First-principles data

Q: What does HSE06 give for a neutral Sb antisite on the P site in ordered In₀.₅Ga₀.₅P₀.₅Sb₀.₅ [I2₁2₁2₁] (pure-element reservoirs, 32-atom supercell) (remark: doubtful: it includes the strain energy of another functional's geometry)?
A: The defect formation energy is 0.54 eV.

Task: estimate the r2SCAN result for a neutral missing Sb atom (site 3 of 4) in In₂AlAsSb₂ [P3m1] (pure-element reservoirs, 36-atom supercell) (remark: doubtful).
Answer: defect formation energy 3.42 eV

Q: What does LDA give for a neutral Zn antisite on the Ta site in TaMn₄Zn [F4̄3m] (pure-element reservoirs, 24-atom supercell) (remark: doubtful: it includes the strain energy of another functional's geometry)?
A: The defect formation energy is 2.35 eV.

Q: What does r2SCAN give for a neutral O interstitial in Ga2Al3P5 [I-4m2] (50-atom cell, from the pure elements) (remark: doubtful: the cell isn't fully relaxed)?
A: The defect formation energy is -1.95 eV.

Task: estimate the r²SCAN+rVV10 result for a neutral Sn antisite on the Ge site in ordered Sn₀.₅Ge₀.₅Te [Fdd2] (pure-element reservoirs, 32-atom supercell) (remark: doubtful: it includes the strain energy of another functional's geometry).
Answer: defect formation energy -0.51 eV

Q: What does MS1 give for the neutral Mg self-interstitial in ordered Mg₁.₅Cd₀.₅SnO₃ [Pm] (pure-element reservoirs, 24-atom supercell) (remark: doubtful: it includes the strain energy of another functional's geometry)?
A: The defect formation energy is -0.99 eV.

Task: estimate the r2SCAN result for a neutral Au vacancy in RhPt6Au [P4/mmm] (32-atom cell, from the pure elements).
Answer: defect formation energy 0.65 eV

Q: What does SevenNet-l3i5 (machine-learned potential) give for a neutral Ag-on-Y antisite in YAgHfS4 [Imma] (28-atom cell, from the pure elements)?
A: The defect formation energy is 6.12 eV.

Q: What does PET-MAD-S 1.6 (machine-learned potential) give for a neutral missing Pd atom (13-fold site) in Pd₄Sn [Fdd2] (Pd-rich limit, 30-atom supercell)?
A: The defect formation energy is 1.03 eV.

Q: What does PBEsol give for a neutral missing Ta atom (next to 6 Mo and 8 Ta) in Ta₃Mo₂ [R3̄m] (Ta-rich limit, 35-atom supercell)?
A: The defect formation energy is 4.97 eV.

Q: What does PET-MAD-S 1.6 (machine-learned potential) give for a neutral missing Zr atom (site 1 of 2) in HfZr₂PtTe₈ [P3m1] (pure-element reservoirs, 36-atom supercell) (remark: doubtful: it includes the strain energy of another functional's geometry)?
A: The defect formation energy is 4.88 eV.

Task: estimate the HSE06 result for a neutral Zr antisite on the Au site in ZrAuInSn [Pmmm] (pure-element reservoirs, 32-atom supercell) (remark: doubtful: it includes the strain energy of another functional's geometry).
Answer: defect formation energy 0.55 eV

Q: What does PBEsol give for a neutral Ni-on-As antisite in NiBiAsO5 [P-1] (32-atom cell, from the pure elements)?
A: The defect formation energy is 3.46 eV.

Task: estimate the PBEsol result for a neutral Pd vacancy (next to 1 Fe and 11 Pd) in FePd8 [I4/mmm] (27-atom cell, Fe-rich).
Answer: defect formation energy 1.63 eV

Task: estimate the PBEsol result for a neutral missing Ta atom (4-fold site) in T2-Ta₅B₂Si (pure-element reservoirs, 32-atom supercell).
Answer: defect formation energy 3.06 eV

Q: What does TM give for a neutral missing Na atom (site 2 of 2) in Na₄AgI₅ [R3̄m] (pure-element reservoirs, 30-atom supercell) (remark: doubtful: it includes the strain energy of another functional's geometry)?
A: The defect formation energy is 3.18 eV.

Task: estimate the r2SCAN result for a neutral Sc antisite on the La site in La₃Y₃ScSe₈ [R3̄m] (pure-element reservoirs, 30-atom supercell).
Answer: defect formation energy 1.24 eV

Q: What does BEEF-vdW give for a neutral Al vacancy (site 2 of 5) in Ru2Co2PtAl5 [P4mm] (40-atom cell, from the pure elements) (remark: doubtful: it includes the strain energy of another functional's geometry)?
A: The defect formation energy is 3.65 eV.

Q: What does PET-OMat-S (machine-learned potential) give for a neutral vanadium antisite on the Mn site in V₂MoMn [P4/mmm] (pure-element reservoirs, 32-atom supercell)?
A: The defect formation energy is 0.33 eV.

Q: What does r2SCAN give for a neutral missing La atom in LaAuS₂ [Pbcm] (pure-element reservoirs, 32-atom supercell)?
A: The defect formation energy is 8.54 eV.

Task: estimate the PBEsol result for neutral F in an interstitial position in SrPtWO₆ [P312] (pure-element reservoirs, 27-atom supercell).
Answer: defect formation energy -0.85 eV

Q: What does PBEsol give for a neutral Ga vacancy (next to 4 P) in InGa3P3Sb [Pm] (32-atom cell, from the pure elements)?
A: The defect formation energy is 3.38 eV.

Task: estimate the PET-OMat-S (machine-learned potential) result for a neutral missing vanadium atom in VW₂CN₂ [P6̄m2] (pure-element reservoirs, 24-atom supercell).
Answer: defect formation energy 2.31 eV

Task: estimate the PBEsol result for neutral H in an interstitial position in Sc₆NbO₁₂ [R3̄] (pure-element reservoirs, 38-atom supercell).
Answer: defect formation energy -2.20 eV

Task: estimate the r2SCAN result for a neutral missing Ti atom (10-fold site) in Ti₂PdCu₂ [P4/nmm] (pure-element reservoirs, 40-atom supercell) (remark: doubtful).
Answer: defect formation energy 2.62 eV

Task: estimate the PBEsol result for a neutral Br vacancy (site 2 of 2) in CsCuBr3 [I4/mmm] (30-atom cell, from the pure elements).
Answer: defect formation energy 0.91 eV

Task: estimate the rVV10 result for a neutral missing Hf atom (site 3 of 3) in Hf₃VS₈ [P2/m] (pure-element reservoirs, 24-atom supercell).
Answer: defect formation energy 7.14 eV

Q: What does HSE06 give for a neutral Ti vacancy (site 6 of 6) in Ti6PtNiSi8 [Pm] (32-atom cell, from the pure elements) (remark: doubtful: it includes the strain energy of another functional's geometry)?
A: The defect formation energy is 2.11 eV.

Q: What does PBEsol give for a neutral missing Cu atom (4-fold site) in MgCu₂O₄ [Imma] (pure-element reservoirs, 28-atom supercell)?
A: The defect formation energy is 3.88 eV.

Task: estimate the PBEsol+D3(BJ) result for the neutral Sr self-interstitial in SrLaAs₂O₈ [I4̄] (pure-element reservoirs, 24-atom supercell) (remark: doubtful: it includes the strain energy of another functional's geometry).
Answer: defect formation energy -5.17 eV

Q: What does WC give for a neutral Al vacancy in Mg4AlNbO8 [F-43m] (56-atom cell, from the pure elements) (remark: doubtful: it includes the strain energy of another functional's geometry)?
A: The defect formation energy is 13.40 eV.

Task: estimate the PET-OMat-S (machine-learned potential) result for a neutral missing C atom (site 3 of 6) in PbSi₂C₃ [P3m1] (pure-element reservoirs, 36-atom supercell).
Answer: defect formation energy -1.86 eV